| Crystal | Symmetry | Case | Theory | Remark | Result |
|---|---|---|---|---|---|
| Si5CGe4 | R3m | +2% biaxial strain in the (0001) plane | PBE | - | density of states within about 0.2 eV of the Fermi level 0.067 states/eV per atom; energy relative to the unstrained cell 8.845 meV/atom; mean in-plane stress, positive in tension 3.498 GPa |
| ordered W0.5Mo0.5 | Cmme | +2% biaxial strain in the (100) plane | r2SCAN | - | density of states within about 0.2 eV of the Fermi level 0.487 states/eV per atom; mean Fermi velocity 7.462 10⁵ m/s; mean in-plane stress, positive in tension 10.55 GPa |
| ZrTi3Si3Ge | Pm | - | WC | - | density of states within about 0.2 eV of the Fermi level 0.308 states/eV per atom |
| BiRuFe2O6 | R3 | - | LAK | - | density of states within about 0.2 eV of the Fermi level 0.468 states/eV per atom; spin polarisation near the Fermi level -99.84 %; largest spin moment on one atom 3.989 μB |
| ordered Zr0.5Ti0.5N | P4/mmm | +1% biaxial strain in the (110) plane | PBE | - | density of states within about 0.2 eV of the Fermi level 0.419 states/eV per atom; mean Fermi velocity 7.261 10⁵ m/s; energy relative to the unstrained cell 4.110 meV/atom; mean in-plane stress, positive in tension 5.766 GPa |
| dhcp Pd | - | - | PW91 | - | density of states within about 0.2 eV of the Fermi level 2.267 states/eV per atom; mean Fermi velocity 2.247 10⁵ m/s |
| Sr2RuNbO6 | I4/m | +1.5% biaxial strain in the (001) plane | PBEsol | - | density of states within about 0.2 eV of the Fermi level 0.336 states/eV per atom; spin polarisation near the Fermi level -69.00 %; largest spin moment on one atom 0.747 μB; energy relative to the unstrained cell 5.275 meV/atom; mean in-plane stress, positive in tension 4.918 GPa |
| Ta | Im-3m | +1.12% shear strain between [110] and [001] | AM05 | - | density of states within about 0.2 eV of the Fermi level 1.283 states/eV per atom; mean Fermi velocity 6.187 10⁵ m/s; energy relative to the unstrained cell 0.525 meV/atom; shear stress 0.877 GPa |
| orthorhombic PtSi | - | +2% uniaxial strain along [010], other dimensions held | WC | - | density of states within about 0.2 eV of the Fermi level 0.229 states/eV per atom |
| HfTiTaN3 | P3m1 | - | PBEsol | - | density of states within about 0.2 eV of the Fermi level 0.390 states/eV per atom |
| HfV2TiSi4 | R3m | - | PBEsol | - | density of states within about 0.2 eV of the Fermi level 0.762 states/eV per atom |
| ZrTaTe4 | P-3m1 | +0.75% uniaxial strain along [11-20] | rev-vdW-DF2 | - | density of states within about 0.2 eV of the Fermi level 0.569 states/eV per atom |
| ScInNb2S4Se4 | - | 2D form, +2% biaxial strain in its plane | PBEsol | doubtful | density of states within about 0.2 eV of the Fermi level 0.146 states/eV per atom |
| C16 Zr2Rh | - | - | BLYP | - | density of states within about 0.2 eV of the Fermi level 1.479 states/eV per atom |
| TiIrSi4 | R-3m | on the lattice of TiNiSi4 | LDA | - | density of states within about 0.2 eV of the Fermi level 0.344 states/eV per atom |
| Zr4IrCu3 | P4/mmm | - | revPBE | - | density of states within about 0.2 eV of the Fermi level 1.038 states/eV per atom |